compound	symmetry	system	theory	remark	result	experimental value
La2GaNiO6	R-3	-	PET-OMat-S (machine-learned potential)	-	lowest optical phonon at the zone centre (negative if imaginary) 50.12 cm⁻¹	-
rhombohedral SnB2TiS6	R-3	-	HSEsol	-	calculated band gap 0.8 eV	-
Zr2CSb	P63/mmc	-	DFT-HSE06	-	formation energy -0.9 eV per atom	-
monoclinic MgSbSe2Br	C2/m	-	M06-SX	-	calculated smallest direct gap 2.630 eV	-
monoclinic KLa2NbO6	C2/m	-1.5% biaxial strain parallel to (010)	DFT-HSE06	-	lattice constant a 12.55 Å; lattice constant b 5.825 Å; lattice constant c 8.770 Å; density 5.453 g/cm³; mean distance to the nearest neighbour 2.112 Å; shortest distance from La to its first shell of neighbours 2.351 Å	-
AuBiTe2	R-3m	-	LDA (VWN)	-	density of states within about 0.2 eV of the Fermi level 0.411 states/eV per atom; mean Fermi velocity 8.269 10⁵ m/s	-
rhombohedral RbAg2RhF6	R-3	(11-20) plane strained biaxially by +1.6%, remaining dimensions unchanged	DFT-PBEsol	-	lowest optical phonon at the zone centre (negative if imaginary) 56.21 cm⁻¹; mean electronic relative permittivity 3.146; long-wavelength refractive index (mean over directions) 1.774	-
trigonal KNaZn2As2	P-3m1	-	DFT-PBEsol	-	lowest optical phonon at the zone centre (negative if imaginary) 50.10 cm⁻¹	-
beta-indium monoselenide	-	-	r²SCAN+D3(BJ)	-	lattice constant a 4.021 Å; lattice constant c 16.96 Å; density 5.421 g/cm³; mean distance to the nearest neighbour 2.643 Å; shortest distance from Se to its first shell of neighbours 2.643 Å; longest distance from Se to its first shell of neighbours 2.643 Å	a = 4, c = 16.62 Å (β, exfoliated flakes, X-ray diffraction), density 5.55 g/cm³ (hexagonal)
monoclinic Ba2SrPbPt2O6	Cm	-	DFT-PBEsol	doubtful	mean electronic relative permittivity 7.172; long-wavelength refractive index (mean over directions) 2.678	-
rhombohedral Sr2NiCu	R3m	-	MACE-MPA-0 (machine-learned potential)	-	shear modulus (Hill average) 12.97 GPa; Young's modulus (Hill average) 33.36 GPa; elastic constant C11 58.51 GPa; elastic constant C12 21.23 GPa; elastic constant C13 11.51 GPa; elastic constant C33 37.53 GPa	-
hexagonal Hf2BiN	P6_3/mmc	-	DFT-PBEsol	-	elastic constant C33 230.4 GPa; elastic constant C44 93.07 GPa; Poisson's ratio (Hill average) 0.345; longitudinal speed of sound in a polycrystal 3.945 km/s; transverse speed of sound in a polycrystal 1.920 km/s; elastic Debye temperature 248.8 K	-